Computed values

Calculations on V_O–2H complex near the interface of m-HfO₂(001) on a-SiO₂ (m-HfO₂ side of interface 1, defect-interface separation 0.2 Å) with HISS (remark: one site in one model; a metastable level in HSE06; a nearby site is lower; a lower state of another sort isn't counted; includes a wider rearrangement of the stack; the same calculation in HSE06 missed its lab check) yield a +2/+1 transition energy with respect to the valence-band top of monoclinic HfO₂ of 5.20 eV.